Calculated properties

* Sb-doped InGaZnO4 (R3m, 25% of Ga sites substituted, 3.1×10²¹ cm⁻³), periodically doped crystal, Ga and Zn segregated by layer, neutral dopants, cell held at the pristine r2SCAN size and shape, no spin-orbit interaction: r2SCAN (remark: not checked against measurements) mean energy of the Sb p level in the conduction band (above the valence band edge) 4.68 eV, bottom of the Sb p level in the conduction band (above the valence band edge) 3.92 eV, top of the Sb p level in the conduction band (above the valence band edge) 5.25 eV, filling of the Sb p level in the conduction band 0.0 %, share on Sb of the Sb p level in the conduction band 39 %